TaNbVO$_6$ (space group P$\bar{3}$1c); HSE06 hybrid DFT; high-frequency dielectric constant: 7.25; index of refraction: 2.69; birefringence magnitude: 0.195; optical reflectivity at photon energies below E$_g$: 0.210; electronic part of the polarisability (α$_{el}$): 16.2 Å³ per formula unit
Ba$_3$WO$_6$ (space group P$\bar{1}$); r2SCAN meta-GGA; high-frequency dielectric constant: 4.06; ionic permittivity: 18.5; index of refraction: 2.02; birefringence magnitude: 0.061; optical reflectivity at photon energies below E$_g$: 0.113; electronic part of the polarisability (α$_{el}$): 21.0 Å³ per formula unit